DFT results

AM05 gives AgCu3 (I4/mmm) (on the lattice of Cu3In) (remark: doubtful) a mean Fermi velocity of 11.08 10⁵ m/s.
PET-OMat-S+D3(BJ) (machine-learned potential) predicts that ordered Cs2AuP0.5Sb0.5 (Amm2) has an energy of formation of -0.47 eV/atom.
MACE-MPA-0 (machine-learned potential) gives ClMoO3Rb (P21/m) a bulk modulus of 22 GPa.
r2SCAN gives CuIr3Pt (R3m) (at 2.5 GPa) a volume of 13.9 Å³/atom.
SevenNet-l3i5 (machine-learned potential) gives Ca2GeS3 (C2/c) a lowest optical phonon at the zone centre (negative if imaginary) of -65.10 cm⁻¹.
PBEsol gives CuFSrTe (P4/nmm) a mean electron mass of 0.33 m_e.
TM predicts that FeSe (P63/mmc) (remark: not the ground state) has a density of states within about 0.2 eV of the Fermi level of 0.852 states/eV per atom, a mean Fermi velocity of 3.546 10⁵ m/s, a spin polarisation near the Fermi level of -48.37 % and a largest spin moment on one atom of 2.786 μB.
PBEsol gives YZr8 (P6/mmm) an energy of formation of 0.01 eV/atom.